DFT results

dihafnium silicide (Hf2Si) in I4/mcm, single-crystalline, specularity parameter p = 0, average over crystal orientations | PBEsol + a Boltzmann size-effect model (remark: not checked against measurements; its bulk resistivity comes from a calculation that missed its lab check) | square-wire resistivity at 295 K and 5 nm linewidth: 74.6 μΩ-cm | square-wire resistivity at 295 K and 10 nm linewidth: 50.3 μΩ-cm | square-wire resistivity at 295 K and 20 nm linewidth: 37.9 μΩ-cm | square-wire resistivity at 295 K and 50 nm linewidth: 30.6 μΩ-cm
the reaction SiH4* → SiH3* + H* on Rh(111) precovered with 7.0 Cl per nm², 1.01 nm² cell | harmonic transition-state theory on r2SCAN+rVV10//rev-vdW-DF2 (remark: the same calculation in rev-vdW-DF2 missed its lab check on clean surfaces' barriers; an adsorbed state may be short-lived; the slab's lower magnetic state isn't used) | lg(k_rev/s⁻¹) at 300 °C, site-normalised, unit coverages: 11.3
amorphous In-Ga-Zn oxide (In:Ga:Zn = 5:1:3), O atom (bonded to 2 In, 1 Ga and 1 Zn; 3.76 Å from the defect) at interstitial H (charge -1; as H on metal; nearest metals In at 1.8 Å, Zn at 1.9 Å, In at 2.3 Å, Ga at 2.5 Å and Zn at 3.4 Å) | r2SCAN (remark: not checked against measurements; a learned potential made the glass; usually not the lowest form at this charge; without the cell's charged background, about 0.2 eV higher per unit of positive charge; with the core hole its sign may differ) | O 1s binding energy shift in the initial-state approximation, relative to the O mean in the pristine film: 0.18 eV | initial-state O 1s core-level shift (CLS) from the same atom's binding energy in the pristine structure: -0.22 eV
bare Mo(110) surface, surface Mo atom (bonded to 10 Mo, and to Cl and Hf of the adsorbate; 0.1 Å above the adsorbate-free surface's top heavy atom; one of 3 alike) beside the adsorbed product of the step HfCl4 → HfCl3* + Cl*, adsorbate coverage of 0.89 per nm² | PBEsol ΔSCF on r2SCAN+rVV10 geometries (remark: its lab check passed, but had no case like this; the product may have lower forms) | Mo 3d5/2 binding energy (referenced to the Fermi level, calibrated to one measured line): 227.77 eV | binding energy offset of the molybdenum 3d5/2 photoemission peak from the substrate's own peak: -0.12 eV
layered hexagonal (held flat) Al0.67Sc0.33N with Be on 18.8% of the cation sites and compensating vacancies on 6.25% of the N sites, stress-free, one quasi-random Al23Sc16Be9N45 cell | r2SCAN+rVV10 | effective coordination number of nitrogen: 4.1 | average length of bonds to N: 1.946 angstrom
Hf4CuSi4 in C2/m, r2SCAN structure, axes b < c < a | r2SCAN + spin-orbit coupling + Boltzmann transport with a constant relaxation time (remark: the same calculation in r2SCAN missed its lab check on Hall coefficients for a constant mean free path) | directional mean of the ordinary Hall coefficient for ω_cτ ≪ 1 at 295 K (R_H < 0 for electrons): 7.68 ×10⁻¹⁰ m³/C
gaseous SiH3Me, name: methylsilane | ωB97M-V without VV10//ωB97X-D3(BJ) (remark: not checked against measurements) | static isotropic electronic polarizability α_iso: 6.38 Å^3
imidazole adsorbed on bare β-Mo2N(001), 0.69 intact molecules per nm² | vdW-DF2 (remark: the surface is metastable, as it has a lower form) | shortest adsorbate–surface N–Mo distance: 2.21 angstrom
dissociation of cyclo[C(CH2CH3)(SiI3)CHCHCHCH]* into cyclo[C(CH2CH3)(SiI2)CHCHCHCH]* and I* on the Si-terminated IrSi(011) surface (axes b < a < c) | optB88-vdW//rev-vdW-DF2 (remark: the same calculation in rev-vdW-DF2 missed its lab check) | transition-state energy relative to the adsorbed reactant: 0.98 eV | energy of the activated complex relative to the reactant in the gas phase: -0.89 eV
magnesium and vanadium co-doped AlN, hexagonal BN-like polymorph with planarity enforced, 33.3% and 16.7% of cation sites respectively, fully relaxed, single Al24Mg16V8N48 SQS | r2SCAN+rVV10 | average volume per cation: 20.76 Å^3 | c/a lattice parameter ratio: 1.229
isolated neutral F–S atom pair, pair energy minus the sum of the isolated-atom energies, lowest state found | scalar-relativistic ωB97M-V (remark: not checked against measurements) | interatomic potential energy U(r) at r = 0.1 Å: 10716.1 eV | interatomic potential energy U(r) at r = 0.125 Å: 7525.1 eV | interatomic potential energy U(r) at r = 0.15 Å: 5560.8 eV | interatomic potential energy U(r) at r = 0.2 Å: 3310.3 eV | interatomic potential energy U(r) at r = 0.25 Å: 2092.5 eV | interatomic potential energy U(r) at r = 0.3 Å: 1382.3 eV
Pt(MeCp)Me3 adsorbed on amorphous InGaZnO4 with 6.9 OH per nm², 0.86 intact molecules per nm² | r2SCAN+rVV10 (remark: one small patch, and a learned potential made the glass; the surface is metastable, as it has a lower form) | E_def(surface): 0.11 eV | E(adsorbate in adsorbed geometry) − E(relaxed free adsorbate): 0.05 eV | interaction energy of the deformed adsorbate and surface: -1.09 eV | ΔE_c,nl on adsorption (nonlocal dispersion term): -0.54 eV
gas-phase reaction MoO2Cl2 + NH3 → MoO2Cl(NH2) + HCl | transition-state theory on CCSD(T)//PBE0-D3(BJ) (remark: not checked against measurements; the barrier from the reactants' complex may be much higher) | common logarithm of the pseudo-unimolecular rate constant in s⁻¹ at 200 °C with the co-reactant at 100 Pa: -5.1 | common logarithm of the pseudo-unimolecular rate constant in s⁻¹ at 300 °C with the co-reactant at 100 Pa: -3.7 | common logarithm of the pseudo-unimolecular rate constant in s⁻¹ at 400 °C with the co-reactant at 100 Pa: -2.7
Ta4N3 in I4/mmm, Ni on N's site, an ordered alloy, the lowest of the inequivalent sites, rich limits set by the pure elements or spontaneous vacancies, ignoring other compounds | optB86b-vdW on r2SCAN geometries (remark: not checked against measurements) | E_sol(Ni), Ta-rich, μ_Ni = E_bulk(Ni): 2.61 eV | E_sol(Ni), N-rich, μ_Ni = E_bulk(Ni): 3.67 eV
Ge-Ge bond cleavage by F⁻ in the germanium cluster model GeH(GeH3)2-GeH3 in water, direct mechanism with no adduct intermediate, 3 additional explicit waters, etchant concentration 1 mol/L | ωB97M-V/SMD//B3LYP-D4 (remark: this method missed its lab check; ωB97M-V's barriers for Ge and SiGe are far above those from measured etch rates) | gas-phase electronic energy component of the Gibbs free energy of activation at 25 °C: 43.1 kJ mol⁻¹ | solvation contribution to the Gibbs free energy of activation (implicit solvent, 25 °C): 73.8 kJ mol⁻¹ | ΔZPVE term in ΔG‡ (25 °C): -10.4 kJ mol⁻¹ | thermal contribution to the activation enthalpy (excluding zero-point energy) at 25 °C: 1.1 kJ mol⁻¹ | −TΔS‡ at 25 °C: 52.1 kJ mol⁻¹
Pt2B in P6_3/mmc, structure optimized with r2SCAN | LAK + Boltzmann transport with a constant mean free path (remark: the same calculation in r2SCAN missed its lab check; the lattice has imaginary phonons at 295 K in one or more functionals) | ordinary low-field Hall coefficient R_H for B ∥ a at 295 K (negative for electrons): 1.27 ×10⁻¹⁰ m³/C | initial slope dρ_H/dB of the ordinary Hall resistivity at 295 K for B ∥ c (negative if electron-like): 1.16 ×10⁻¹⁰ m³/C | directional mean of the ordinary Hall coefficient for ω_cτ ≪ 1 at 295 K (R_H < 0 for electrons): 1.23 ×10⁻¹⁰ m³/C
polar Pca2₁ Hf0.5Zr0.5O2 containing Gd on 12.5% of cation sites together with compensating O-site vacancies on 3.12% of O sites, film orientation (111), -2% biaxial strain, Hf14Zr14Gd4O62 simulation cell, one quasi-random structure | PBEsol (remark: not checked against measurements) | mean strain-clamped static permittivity, electronic plus ionic: 24.1 | out-of-plane static relative permittivity of the film, strain-clamped: 25.2 | direction-averaged optical permittivity: 5.18 | static relative permittivity ε_r along the long axis a at constant strain: 21.1 | ε_22(0), electronic plus ionic, at fixed strain: 24.9 | ε_33^S (static, polar axis c): 26.2
formation of Al(N(CH3)2)* and acac* from Al(N(CH3)2)(acac)* on the Al/Ni-terminated (110) facet of NiAl, acac: acetylacetonate | optB88-vdW//rev-vdW-DF2 (remark: this method puts whole depositions too far uphill) | ΔE of reaction with adsorbates at infinite separation: 1.54 eV
gas-phase dissociative electron attachment e⁻ + aniline → C6H6N⁻ (SMILES [NH]c1ccccc1) + H | r2SCAN-D4//ωB97X-D3(BJ) (remark: not checked against measurements) | thermodynamic energy threshold E_thr at 0 K: 2.20 eV
the gas-phase reaction MoCl5 + SiH(OSiH3)3 → MoHCl4 + SiCl(OSiH3)3, second reactant: a molecular model of a hydride; surface modeled: silica | ωB97M-V//ωB97X-D3(BJ) (remark: not checked against measurements) | 298 K activation enthalpy for the doublet channel measured from the separated-reactant asymptote: 26.2 kJ mol⁻¹
gold (Au) in Fm-3m, substitutional iron impurity | PBEsol + defect scattering theory (remark: spin-orbit coupling would change it; the functionals differ widely) | specific residual resistivity (dilute limit): 7.55 μΩ cm per at.%
(-311) twin interface in beta-Ga2O3 | r2SCAN | distance from the centre of the largest interstitial void to the nearest atomic nucleus: 2.15 angstrom
a-In–Ga–Zn–O with cation ratio In:Ga:Zn = 4:2:3, O atom (bonded to 3 In; 2.63 Å from the defect) at an O vacancy holding one H (charge +1; as H on metal; the missing O was bonded to 1 In, 1 Ga and 1 Zn; nearest metals Ga at 1.8 Å, In at 2.1 Å, Zn at 2.4 Å, In at 3.2 Å and Zn at 3.3 Å) | r2SCAN (remark: such values missed their lab check; a learned potential made the glass) | ¹⁷O quadrupole coupling constant (C_Q): 4.73 MHz | quadrupolar asymmetry parameter η_Q: 0.68
non-crystalline Al2O3 with 7.2 surface OH groups per square nanometer, reaction O-H* + HfCp(OMe)3 → O-Hf(C5H5)(OMe)2* + MeOH (HfCp(OMe)3 = (cyclopentadienyl)trimethoxohafnium), 1.11 nm² periodic slab model | r2SCAN+rVV10 (remark: one patch of a glass that a learned potential made; the slab has a lower form) | lower bound on the imaginary frequency along the reaction coordinate at the transition state: 665 cm-1 | ΔE_ZPE of the transition state with respect to the isolated reactants: 0.05 eV